{"formula": "rhombohedral DyOF (0001)", "case": "film 12.6 angstroms in thickness", "xc": "PBEsol+SOC", "density of states within about 0.2 eV of the Fermi level [states/eV per atom]": 2.373, "largest spin moment on one atom [μB]": 4.749, "largest orbital moment on one atom, in size [μB]": 2.663}